DFT results

Calculations on P substituting for S (site 3 of 8) in Mg2HgZn5S8 (space group P3m1) (1 in 24) with PBEsol yield a calculated max. energy gap near E_F of 1.077 eV and a calculated occupied-unoccupied gap of 0.000 eV.
Calculations on AlCrF6 (space group R-3, no. 148) with r2SCAN+rVV10 (remark: doubtful) yield a harmonic average of the effective mass of holes over crystal directions of 4.856 mₑ.
Calculations on a (100)-oriented surface of potassium manganese fluoride (KMnF3) (space group P2_1/m, no. 11) (film thickness 8.8 Å) with HSEsol (remark: not the ground state) yield a net magnetic moment μ of 1.00 Bohr magnetons per atom.
Calculations on Zn at the Ga position (10-fold site) in Ga4Ir2Sc (space group R-3m, no. 166) (substitution level 1/16) with mBEEF (remark: doubtful: it includes the strain energy of another functional's geometry) yield a substitution energy of 0.56 eV.
Calculations on Bi3SbS2Te4 (space group Pm, no. 6) with PET-OMAD-S+D3(BJ) (machine-learned potential) yield a lowest optical-branch frequency at the BZ center (negative for an imaginary mode) of 36.87 cm^-1.
With PET-OMat-S (machine-learned potential), we obtain for a neutral Cu vacancy (next to 2 Cu and 10 Ni) in Ni8Cu3 (space group C2/m) (33-atom cell, Ni-rich) a ΔE_f of 1.62 eV.
Calculations on Li substituting for Na in NaBe4As3 (space group P4/mmm) (1 in 8) with PBEsol yield a substitution energy of 0.32 eV.
With vdW-DF-cx, we obtain for a (10-10)-oriented surface of Ag6La2Ca (space group P6/mmm, no. 191) (film thickness 7.1 Å) (remark: doubtful) a mean density of states in a window of roughly ±0.2 eV centred on E_F of 0.850 states/eV per atom.
Calculations on Si at the Ge position (next to 3 Ge, 2 Ni, 2 Pd and 2 Zr) in NiPdZr2Ge4 (space group Pm, no. 6) (substitution level 1/16) with HSEsol yield a mean density of states in a window of roughly ±0.4 eV centred on E_F of 0.255 states/eV per atom.
Calculations on a neutral Zr vacancy (next to 1 Sc, 12 Zn and 3 Zr) in ScZr3Zn8 (space group P3m1) (36-atom cell, from the pure elements) with r2SCAN+D3(BJ) yield a ΔE_f of 1.93 eV.
With HLE17, we obtain for Sc3Y2 (space group I4/mmm, no. 139) a mean density of states in a window of roughly ±0.2 eV centred on E_F of 1.820 states/eV per atom.
Calculations on AgAu (space group Pmma, no. 51) with r2SCAN yield a volume per atom of 17.4 Å³ per atom.
With r2SCAN, we obtain for Al9Rh5Cu (space group R3, no. 146) a volume per atom of 15.2 Å³ per atom.
Calculations on a (100)-oriented surface of orthorhombic indium tungstate (film thickness 13.5 Å) with PBEsol yield an ionization potential (IP) of 8.18 eV.
Calculations on a (110)-oriented surface of SnZn2SiN4 (space group Pmn2_1, no. 31) (film thickness 8.4 Å) with PBEsol yield an E_vac − E_CBM of 4.19 eV.
Calculations on Ni at the Ti position in LiNbO3-type zinc metatitanate (substitution level 1/8) with r2SCAN (remark: doubtful) yield a calculated max. energy gap near E_F of 1.578 eV. When undoped ZnTiO3 (R-3) is measured, the band gap is 3.1 eV.